First-principles data

phonons alone in r2SCAN, at 300 K predicts that LiMgPdIn (F-43m) has an electronic mean free path ℓ at T = 300 K calculated with r²SCAN of 17.6 nm.
DFT (r2SCAN) predicts that orthorhombic NaOsO3 (Cmcm) has a net spin moment of 0.00 μB per atom.
DFT (r2SCAN) predicts that orthorhombic SrMg2Ag (Cmcm) has a V/N of 27.1 Å^3/atom.
DFT (r2SCAN) predicts that rhombohedral BiInS2 (R-3m) has a ρ of 6.13 g/cm³, a decomposition energy ΔE_d (compound minus competing phases) of 169 meV/atom, a cohesive energy (E_coh) of 3.05 eV atom⁻¹ and a total DOS at the Fermi energy of 0.00 per eV per atom.
r2SCAN+rVV10 predicts that tetragonal tantalum disilicide (I4/mmm) has a ρ of 9.10 g/cm³, a decomposition energy ΔE_d (compound minus competing phases) of 82 meV/atom, a cohesive energy (E_coh) of 6.40 eV atom⁻¹ and a total DOS at the Fermi energy of 0.26 per eV per atom. Experiment gives TaSi2 (hexagonal, P6222) a density of 9.14 g/cm³ (theoretical density).
DFT-PBEsol predicts that triclinic Li2Sr2MoN4 (P-1) has a net spin moment of 0.00 μB per atom.
r2SCAN, from the optical spectrum gives ZrSiSe (P4/nmm) a free-carrier plasma energy of 2.24 eV.
an independent-particle absorption spectrum (r2SCAN, shifted to HSE06's gap) gives ilmenite-type ZnGeO3 (R-3) (gap: HSE06, wavelength: 589, thickness: 500) a constringence of 48.3.
DFT (r2SCAN) predicts that orthorhombic LuTcMn2B2 (Cmmm) has a ΔE_f of -0.37 eV atom⁻¹.
DFT (r2SCAN) predicts that orthorhombic GeAsSe (Pnna) has an electronic part of the relative permittivity (ε_el) of 7.89, a lowest zone-centre optical mode frequency of 19 cm^-1 and a wavenumber of the highest vibrational mode at the Brillouin zone center with TO–LO splitting of 322 cm^-1.
r2SCAN+D4 predicts that hexagonal WMo3Se2S6 (P-6m2) has a V/N of 18.8 Å^3/atom.
DFT (r2SCAN) gives tetragonal Ti2CuAl5 (P4/mmm) a ΔE_f of -0.44 eV atom⁻¹.